Simulation summary

PET-MAD-S 1.6 (machine-learned potential) predicts that Al on the Pt site in Cu3Au-type Pt₃In (substitution level 1/24) has a substitutional energy of -1.44 eV.